Calculated properties

DFT-LDA predicts that a substitutional sulfur impurity at the selenium site (next to 3 Mo) in hexagonal MoSe4W in P-6m2 (1 in every 16 substituted) (remark: doubtful: it includes the strain energy of another functional's geometry) has a ΔE_sub of -0.53 eV. AM05 predicts that a (001)-oriented CrB-type BaPb surface (9.6 Å thick film) has a computed electronic band gap of 0.00 eV. DFT (r2SCAN) predicts that a substitutional chlorine impurity at the oxygen site (site 5 of 5) in monoclinic NbO5V in Cc (1 in every 20 substituted) has a total spin moment per cell of 1 Bohr magnetons and a maximum local spin moment of 0.555 Bohr magnetons. DFT (PBE) gives monoclinic C5NbTa4 in C2/m a lattice parameter along the a axis of 10.51 Å, a b-axis length of 3.168 Å and a length of lattice vector c of 7.762 Å. DFT (PBE) gives the (100) surface of Hg2ZnSeTe2 in I-4m2 (6.7 Å film) an IP of 5.08 eV. r2SCAN+rVV10 gives a sheet of monoclinic Mo2S3Te in P21/m (1 monolayer) a computed electronic band gap of 1.62 eV. DFT (PBEsol) predicts that a (11-20)-oriented trigonal CdMg2O4Zn surface in P3m1 (6.6 Å thick film) has an IP of 5.78 eV. Experimentally, Be2Mn (P63/mmc) has a = 4.24, c = 6.92 Å (C14) and a density of 4.494 g/cm³ (X-ray density). DFT (PBEsol) predicts that hexagonal Be2Mn in P63/mmc has a lattice parameter along the a axis of 4.110 Å, a length of lattice vector c of 6.693 Å, a volumetric mass density of 4.949 g/cm3, a mean nearest-neighbour distance of 2.143 Å and a smallest interatomic separation of 2.010 Å. DFT (PBE) predicts that rhombohedral Al2Ga2LuO12Sc3 in R3 (remark: doubtful) has an avg. distance from Lu to its 6 NNs of 2.240 Å. DFT (PBE) gives a (110)-oriented tetragonal Ge surface in I4/mmm (12.2 Å thick hydrogen-passivated film) a CBM depth below vacuum of 3.81 eV. PET-OMat-S (machine-learned potential) gives Ru3Ti2Al in P-3m1 a formation energy referenced to the Pm-3m phases of RuAl and RuTi of -62.31 meV per atom. DFT (PBEsol) predicts that orthorhombic AlCuIn in Fmmm has a density of states within about 0.2 eV of the Fermi energy of 0.355 states/eV per atom. DFT (PBE) gives a substitutional copper impurity at the magnesium site in tetragonal Hf2IMgN3 in P4/mmm (1 in every 4 substituted) a ΔE_sub of 2.72 eV. DFT (PBE) predicts that a (11-20)-oriented trigonal H3ISr2 surface in P-3m1 (4.2 Å thick film) has an extent of the slab's atomic coordinates along the surface normal of 2.533 Å and a smallest interatomic separation of 2.408 Å. mBJ predicts that orthorhombic Ge2HfO16Si2Sn3 in Pmm2 has an electron effective mass m* of 0.32 mₑ. DFT (PBEsol) gives a substitutional gallium impurity at the cadmium site in tetragonal CdS in I4/mmm (doped at 1 in 16, biaxially strained by +3% in the (001) plane) a ΔE_sub of 0.04 eV. DFT (PBE) gives neutral antisite nickel on the iron sublattice (site 1 of 2) in triclinic Fe2NiPdSb12 in P-1 (32-atom supercell) a total spin moment per cell of 0.074 Bohr magnetons and a maximum local spin moment of 0.026 Bohr magnetons. HSE06@PBE predicts that Sn2GeSiO8 in C2/m has a computed largest spacing between adjacent energy levels near the Fermi level of 3.381 eV and a computed occupied-unoccupied gap of 3.381 eV. HSEsol gives a sheet of BN an IP of 6.67 eV. DFT (PBEsol) predicts that CsTlO in P-1 has an average high-frequency dielectric constant of 5.256 and a mean long-wavelength refractive index of 2.293. rev-vdW-DF2 predicts that a substitutional aluminum impurity at the molybdenum site in trigonal MoNbSe2Te2 in P3m1 (1 in every 4 substituted) has a ΔE_sub of 1.66 eV. HSE06@PBE predicts that a sheet of HSi3 has a computed Eg (direct) of 2.179 eV. DFT (PBEsol) gives monoclinic Ge3S2SeSn3Te3 in Cm a lattice parameter along the a axis of 7.159 Å, a b-axis length of 12.41 Å, a length of lattice vector c of 7.307 Å, a volumetric mass density of 5.958 g/cm3, a mean nearest-neighbour distance of 2.795 Å and an interaxial angle β in the conventional cell of 109.1 deg. SevenNet-l3i5+D3(BJ) (machine-learned potential) gives a substitutional tin impurity at the indium site (site 1 of 2) in gamma-InSe (1 in every 14 substituted) a ΔE_sub of 0.27 eV.